Simulation summary

According to DFT (PBEsol), trigonal In5ScN6 [P31m] (remark: doubtful: it includes the strain energy of another functional's geometry) has an energy of formation of -0.44 eV/atom. According to PW91, orthorhombic Hf3Co4Ni2Si6 [F222] (remark: doubtful: it includes the strain energy of another functional's geometry) has an energy of formation of -0.71 eV/atom. According to DFT (r2SCAN), rhombohedral AlVGe2 [R3m] (remark: doubtful: it includes the strain energy of another functional's geometry) has an energy of formation of 0.24 eV/atom. At the DFT (PBE) level, Zr2Mn3P3 [Ama2] shows an energy of formation of -0.61 eV/atom. According to MACE-MPA-0 (machine-learned potential), TiSnS3Se [P3m1] (remark: doubtful: it includes the strain energy of another functional's geometry) has an energy of formation of -0.75 eV/atom. At the PBEsol+D3(BJ) level, monoclinic MgZn2S3 [Cc] (remark: doubtful: it includes the strain energy of another functional's geometry) shows an energy of formation of -1.08 eV/atom. At the PET-OMAD-S (machine-learned potential) level, rhombohedral Sc2InAlN4 [R-3m] shows an energy of formation of -1.27 eV/atom. At the SCAN level, trigonal MgAl2CGe [P3m1] (remark: doubtful: it includes the strain energy of another functional's geometry) shows an energy of formation of 0.09 eV/atom. At the MACE-MPA-0 (machine-learned potential) level, ZnSn2O5 [Cmcm] shows an energy of formation of -1.70 eV/atom. At the MACE-MPA-0 (machine-learned potential) level, orthorhombic CaZn3O4 [Amm2] shows an energy of formation of -1.86 eV/atom. At the DFT (r2SCAN) level, hexagonal Au2In [P6_3/mmc] (remark: doubtful: it includes the strain energy of another functional's geometry) shows an energy of formation of -0.11 eV/atom. According to MACE-MPA-0 (machine-learned potential), monoclinic ZrNb5N6 [C2/m] has an energy of formation of -1.08 eV/atom.